{"compound": "Ti3NbCo12", "space_group": "#65", "system": "-0.75% biaxial strain in the (010) plane", "method": "GGA-PBEsol", "d_max from Co to its first coordination shell [angstrom]": 2.538, "perpendicular strain ε⊥ along the (010) normal [%]": 0.493}
{"compound": "marcasite-type CoSb2", "system": "-3% biaxial strain in the (010) plane", "method": "GGA-PBEsol", "d_max from Co to its first coordination shell [angstrom]": 2.505, "perpendicular strain ε⊥ along the (010) normal [%]": 1.361}
{"compound": "CoAgCu2", "space_group": "#25", "system": "-1.6% uniaxial strain along [001]", "method": "GGA-PBEsol", "d_max from Co to its first coordination shell [angstrom]": 2.628}
{"compound": "CoSnH3", "space_group": "#63", "system": "+1.5% uniaxial strain along [001]", "method": "PBE+D3(BJ)", "d_max from Co to its first coordination shell [angstrom]": 1.619, "avg. transverse strain εT [%]": -0.263}
{"compound": "Co2GeSi", "space_group": "#4", "system": "+4.5% uniaxial strain along [100]", "method": "GGA-PBE", "d_max from Co to its first coordination shell [angstrom]": 2.908, "avg. transverse strain εT [%]": -1.281}
{"compound": "Mn2CoNi", "space_group": "#47", "system": "+1.2% biaxial strain in the (010) plane", "method": "GGA-PBE", "d_max from Co to its first coordination shell [angstrom]": 2.545, "perpendicular strain ε⊥ along the (010) normal [%]": -1.061}
{"compound": "Co4GeSi3", "space_group": "#4", "system": "+1.2% uniaxial strain along [010]", "method": "r²SCAN", "d_max from Co to its first coordination shell [angstrom]": 2.428, "avg. transverse strain εT [%]": -0.422}
{"compound": "CoNi3Si4", "space_group": "#6", "system": "+2% uniaxial strain along [010]", "method": "GGA-PBE", "d_max from Co to its first coordination shell [angstrom]": 2.357, "avg. transverse strain εT [%]": -0.891}
{"compound": "MnFeCoNi", "space_group": "#25", "system": "-0.8% biaxial strain in the (001) plane", "method": "GGA-PBEsol", "d_max from Co to its first coordination shell [angstrom]": 2.490, "perpendicular strain ε⊥ along the (001) normal [%]": 0.477}
{"compound": "CoZrN2Cl", "space_group": "#22", "system": "+3.6% biaxial strain in the (001) plane", "method": "GGA-PBEsol", "d_max from Co to its first coordination shell [angstrom]": 1.772, "perpendicular strain ε⊥ along the (001) normal [%]": -3.349}
{"compound": "RuCo2Cu", "space_group": "#44", "system": "-3% uniaxial strain along [010]", "method": "GGA-PBEsol", "d_max from Co to its first coordination shell [angstrom]": 2.571, "avg. transverse strain εT [%]": 0.793}
{"compound": "RuCo2NiSi8", "space_group": "#65", "system": "-2% biaxial strain in the (001) plane", "method": "GGA-PBEsol", "d_max from Co to its first coordination shell [angstrom]": 2.311, "perpendicular strain ε⊥ along the (001) normal [%]": 2.080}
{"compound": "FeCoPtNi", "space_group": "#47", "system": "-1.2% biaxial strain in the (010) plane", "method": "GGA-PBEsol", "d_max from Co to its first coordination shell [angstrom]": 2.581, "perpendicular strain ε⊥ along the (010) normal [%]": 1.421}
{"compound": "SnPtCo2O4", "space_group": "#12", "system": "+1.6% biaxial strain in the (001) plane", "method": "GGA-PBEsol", "d_max from Co to its first coordination shell [angstrom]": 1.930, "perpendicular strain ε⊥ along the (001) normal [%]": -1.437}
{"compound": "IrCoCu2Al4", "space_group": "#35", "method": "GGA-PBE", "d_max from Co to its first coordination shell [angstrom]": 3.124}
{"compound": "CoNbO4", "space_group": "Cmmm", "system": "at 10 GPa", "method": "GGA-PBEsol", "d_max from Co to its first coordination shell [angstrom]": 1.878, "volume change [%]": -3.610}
{"compound": "WCoSi", "space_group": "#38", "method": "GGA-PBE", "d_max from Co to its first coordination shell [angstrom]": 2.786}
{"compound": "CoNi3O4", "space_group": "#65", "system": "+3% uniaxial strain along [001]", "method": "GGA-PBE", "d_max from Co to its first coordination shell [angstrom]": 2.171, "avg. transverse strain εT [%]": -1.094}
{"compound": "VCoSi", "space_group": "Pnma", "system": "+3% biaxial strain in the (001) plane", "method": "GGA-PBEsol", "d_max from Co to its first coordination shell [angstrom]": 2.289, "perpendicular strain ε⊥ along the (001) normal [%]": -2.128}
{"compound": "Fe4Co", "space_group": "#69", "system": "+1.5% uniaxial strain along [100]", "method": "GGA-PBEsol", "d_max from Co to its first coordination shell [angstrom]": 2.423, "avg. transverse strain εT [%]": -0.526}
{"compound": "RuCo3NiSi10", "space_group": "Imm2", "method": "r²SCAN", "d_max from Co to its first coordination shell [angstrom]": 2.318}
{"compound": "Ta6MnCoC8", "space_group": "#12", "system": "+1% biaxial strain in the (100) plane", "method": "GGA-PBEsol", "d_max from Co to its first coordination shell [angstrom]": 2.066, "perpendicular strain ε⊥ along the (100) normal [%]": -0.910}
{"compound": "CoNiGeSi", "space_group": "#25", "system": "-1% biaxial strain in the (100) plane", "method": "r²SCAN", "d_max from Co to its first coordination shell [angstrom]": 3.017, "perpendicular strain ε⊥ along the (100) normal [%]": 1.806}
{"compound": "Co2Ge", "space_group": "Pnma", "system": "-2.25% uniaxial strain along [100]", "method": "GGA-PBE", "d_max from Co to its first coordination shell [angstrom]": 2.755, "avg. transverse strain εT [%]": 0.576}
{"compound": "VCo2NiSi2", "space_group": "#26", "system": "+1.6% biaxial strain in the (001) plane", "method": "GGA-PBE", "d_max from Co to its first coordination shell [angstrom]": 2.303, "perpendicular strain ε⊥ along the (001) normal [%]": -1.876}
{"compound": "RuCo", "space_group": "C2/m", "system": "+1.5% uniaxial strain along [010]", "method": "GGA-PBE", "d_max from Co to its first coordination shell [angstrom]": 2.687, "avg. transverse strain εT [%]": -0.426}
{"compound": "CoNi2Cu4", "space_group": "#44", "system": "+1.5% uniaxial strain along [010]", "method": "GGA-PBE", "d_max from Co to its first coordination shell [angstrom]": 2.565, "avg. transverse strain εT [%]": -0.554}
{"compound": "Sc3CoBC3", "space_group": "Cm", "system": "+0.75% uniaxial strain along [100]", "method": "GGA-PBE", "d_max from Co to its first coordination shell [angstrom]": 2.190, "avg. transverse strain εT [%]": -0.175}
{"compound": "CoNiSi2", "space_group": "#31", "system": "-1% biaxial strain in the (100) plane", "method": "GGA-PBE", "d_max from Co to its first coordination shell [angstrom]": 2.741, "perpendicular strain ε⊥ along the (100) normal [%]": 1.735}
{"compound": "CoNi3Ge2Si2", "space_group": "#6", "system": "+1.5% uniaxial strain along [010]", "method": "GGA-PBEsol", "d_max from Co to its first coordination shell [angstrom]": 2.829, "avg. transverse strain εT [%]": -0.679}
{"compound": "Cu2CoSnS4", "space_group": "Fmm2", "system": "+3% uniaxial strain along [001]", "method": "GGA-PBEsol", "d_max from Co to its first coordination shell [angstrom]": 2.218, "avg. transverse strain εT [%]": -1.116}
{"compound": "CoB", "space_group": "Pnma", "method": "r²SCAN", "d_max from Co to its first coordination shell [angstrom]": 2.128}